Compound  Space group  Method  Remark  ΔE_mix vs. Fm3̄m Cs₂SrMnBr₆ and Fm3̄m Cs₂SrMnI₆ [meV per atom]
Cs₂SrMnI₂Br₄  I4/mmm, no. 139  hybrid DFT (HSE06)  doubtful: the cell and its end members may not have kept one structure  4.860